Calculated properties

HgZn3Te4 (I-42m, no. 121) | r²SCAN+rVV10 | incompressibility 50 GPa
Zn2SiTe4 (I-42m, no. 121) | DFT-HSE06 | computed smallest direct gap 2.30 eV | computed band gap with SOC 1.67 eV
In3GaO6 (Ia-3, no. 206) | DD-r²SCANH with spin-orbit coupling | DD-r²SCANH Eg(min. direct) − Eg(fundamental) 0.07 eV
Fe9O10 (P-1, no. 2) | r²SCAN+U | Gibbs free energy of OH adsorption 1.17 eV | η_OER 0.15 V | free energy change from *OH to *O 1.38 eV | absolute difference between 1.6 eV and the free energy change of the OH-to-O step 0.22 eV
YHf2B6 (P6/mmm), (10-13) surface | DFT-PBEsol | specific surface energy 2.90 J/m2
AgGePS (Pca21, no. 29) | DFT-HSE06 | computed smallest direct gap 1.73 eV | computed band gap with SOC 1.72 eV
Nb5Cu (P4/mmm) | DFT-PBEsol | mass density 8.83 g cm⁻³ | decomposition energy (negative if stable) 53 meV/atom | Fermi-level density of states 1.00 per eV per atom
Ba2Bi2O5 (P21/c, no. 14), Cu substituting for Bi (Cu_{Bi}) | the study of a defect (r²SCAN, against HSE06's band edges) | defect formation energy E_f (EF at midgap, most favorable chemical potentials) 1.19 eV
GdMnO3 (Pnma) | DFT-r2SCAN | maximum local magnetic moment 6.85 μB | spontaneous magnetization 0.60 T | energy gain of the FM state over the most stable alternative spin configuration -14 meV per magnetic atom
AuTeSe (P2/c, no. 13), neutral Te vacancy (V_{Te}), in the tellurium-rich limit | r²SCAN+rVV10 | energy of formation 1.13 eV
SrCaAl2Si2N6 (P1, no. 1) | DFT-HSE06 | computed smallest direct gap 4.64 eV | computed band gap with SOC 4.64 eV | mass density 3.73 g cm⁻³ | decomposition energy (negative if stable) 12 meV/atom
RuO3 (P6322) | DFT-r2SCAN | formation energy per atom -0.83 eV/atom
La2Pd3Ga2 (Cmcm, no. 63), (010) slab | DFT-r2SCAN | specific surface energy 1.07 J/m2
low-temperature monoclinic barium bismuth oxide (P21/c, no. 14) | DFT-HSE06 | magnetic moment per atom 0.00 μ_B/atom
eta-Hf3N2, (01-18) slab | r²SCAN+rVV10 | specific surface energy 2.50 J/m2
GeAsTe3 (P21/m, no. 11) | r²SCAN+rVV10 | magnetic moment per atom 0.00 μ_B/atom
BaSrZnWO6 (F-43m, no. 216) | r²SCAN+rVV10 | incompressibility 153 GPa
Li4Pt3Si (R32, no. 155) | DFT-r2SCAN | formation energy per atom -0.76 eV/atom
Zr8Ge7OsO32 (C2, no. 5) | DFT-r2SCAN | mass density 6.35 g cm⁻³ | decomposition energy (negative if stable) 39 meV/atom | energy of cohesion 6.29 eV/atom
Hf3CN2 (P-3m1, no. 164) | DFT-r2SCAN | mean atomic volume 11.9 Å³ per atom
V4GaC3 (P63/mmc, no. 194) | DFT-r2SCAN | mass density 6.22 g cm⁻³ | decomposition energy (negative if stable) 0 meV/atom | energy of cohesion 6.15 eV/atom | Fermi-level density of states 0.36 per eV per atom
Li2CdSb (Fm-3m), (310) surface | r²SCAN+rVV10 | specific surface energy 0.59 J/m2
Er2FeGa8 (P4/mmm, no. 123), (001) slab | RPBE | N adsorption energy (RPBE) -0.35 eV
AgAuSe4 (P21/m, no. 11) | DFT-r2SCAN | formation energy per atom -0.11 eV/atom